DFT results

## RbPuBrCl3 (C2/m)
r²SCAN+rVV10 results
volume: 31 Å³/atom

## CaAuSn₂ (#63)
r2SCAN results
Re(ε) at 633 nm: 1.1
imaginary part of the dielectric function at 633 nm: 21

## La₃Mg₂Ag₄ (#12)
r2SCAN results
R at λ = 450 nm: 52 %
R at λ = 550 nm: 63 %
R at λ = 633 nm: 67 %
R at λ = 650 nm: 68 %

## La2RhPt3Sb4 (P-4m2)
r2SCAN results
mean La Bader volume: 22.9 Å³
mean Rh Bader volume: 21.0 Å³
mean Pt Bader volume: 24.5 Å³
mean Sb Bader volume: 21.9 Å³

## LaBi₃O₄Br₄ (#38)
r²SCAN+rVV10 results
nearest-neighbour Bi–O distance: 2.25 Å
nearest-neighbour La–O distance: 2.41 Å
nearest-neighbour La–Br distance: 3.13 Å
nearest-neighbour Bi–Br distance: 3.19 Å

## FeNi (#59)
r2SCAN results
absorptive part of the interband relative permittivity at 0.5 eV: 33
absorptive part of the interband relative permittivity at 0.75 eV: 23
absorptive part of the interband relative permittivity at 1 eV: 23
absorptive part of the interband relative permittivity at 1.25 eV: 29
absorptive part of the interband relative permittivity at 1.5 eV: 26
absorptive part of the interband relative permittivity at 2 eV: 23

## LaYRh₄In₂ (#187)
r2SCAN results
nearest-neighbour Rh–In distance: 2.71 Å
nearest-neighbour Y–Rh distance: 2.97 Å
nearest-neighbour La–Rh distance: 3.04 Å

## ZnTi₃N₂ (#194)
r2SCAN results
remark: metallic, and in good metals electrons carry most of the heat
electronic thermal conductivity LσT at 300 K (Wiedemann–Franz): 14 W/(m·K)
K/μ: 1.50
v_l: 7.75 km/s
shear sound velocity: 4.60 km/s
mean acoustic wave velocity: 5.09 km/s
Θ_D: 665 K
theoretical minimum κ_L: 1.8 W/(m·K)